DFT results

1. Fe2MnSi3 (Cmmm): r²SCAN modulus of rigidity 133 GPa, Young's modulus E 340 GPa
2. Hf5Zn2N4 (P63/mmc): r²SCAN mass per unit volume 12.20 g/cm3, energy above the convex hull of competing phases 86 meV per atom, E_coh 6.29 eV atom⁻¹, N(E_F) 0.18 per eV per atom
3. Th3Ba2Na3F18 (Cm): r2SCAN+rVV10 mass per unit volume 5.80 g/cm3, energy above the convex hull of competing phases 34 meV per atom, E_coh 5.67 eV atom⁻¹
4. ReHfN3(131) slab (Cmcm): r²SCAN surface energy 1.5 J/m^2
5. Sc2Rh3Ga9 (C2/c): r²SCAN net magnetic moment μ 0.0 μ_B/atom
6. AlGeAsO6 (Pmn21): r²SCAN computed electronic band gap 2.1 eV
7. Nd(NH2SO3)3·2H2O(010) slab (P-1): r2SCAN+D4 (remark: 4f levels left out) IP 7.1 eV
8. CuPd3RhSc4Lu (P4/nmm), H(i) defect: r²SCAN E_b of one added H atom 1.10 eV, relaxation volume of one H interstitial 0.4 Å^3, Δμ_tot of the cell upon incorporation of a single H atom 0.00 Bohr magnetons
9. Si3CO4 (C2/c): r²SCAN mass per unit volume 2.45 g/cm3, energy above the convex hull of competing phases 39 meV per atom, E_coh 6.42 eV atom⁻¹
10. BaCaPt4 (F-43m): GGA-PBEsol net magnetic moment μ 0.0 μ_B/atom
11. AlSb3 (P63mc): r2SCAN+rVV10 volume 39 Å³ per atom
12. Ta3Si2(110) slab (I-42m): r²SCAN surface energy 2.2 J/m^2
13. In2Ca8O11 (P-1): HSE computed lowest direct bandgap 4.81 eV
14. Zn7MgO8 (Cm): HSE computed electronic band gap 2.8 eV
15. Na3O2H (Pnma), element: Na, temperature: 600, vacancies: 2: PET-MAD corrected by r2SCAN, by classical dynamics (remark: an upper limit) log₁₀ D_tr of Na (or upper bound) at 600 K for a vacancy fraction of 2% on its sublattice (classical MD, DFT-corrected potential) -5.90 cm²/s, log Na-ion conductivity (or upper bound) at 600 K with 2% Na vacancies -0.86 log₁₀ of S/cm
16. Ba7Ca(O2)8 (I-42m): HSE computed band gap with SOC 4.12 eV